Simulation summary

When the etch step (*O)SiF3 + HF(g) → *OH + SiF4(g) (HF breaking the last Si-O back bond; once the site has reacted with 1 HF) on SiO$_2$(0001) (α-quartz) with a surface hydroxyl density of 9.7 nm⁻² in the form of geminal silanols (lateral cell area of 1.44 nm²) is calculated with ωB97M-V//r2SCAN+rVV10 (remark: not checked against measurements), the adsorption energy before reaction (negative if bound) is -0.46 eV, the ΔE$_{rxn}$ (separated reactants → separated products) is -0.17 eV, the E(adsorbed products) − E(separated reactants) is -0.51 eV and the reaction energy of the product desorption step is 0.34 eV.
When the etch step (*Si)GeI3 + I2(g) → *SiI + GeI4(g) (I2 breaking the last Ge-Si back bond) on Si(111) with every top Si atom bearing a single H (lateral cell area of 1.15 nm²) is calculated with HSE06-D3(BJ)//r2SCAN+rVV10 (remark: not checked against measurements; crowded by its periodic images), the adsorption energy before reaction (negative if bound) is -0.75 eV.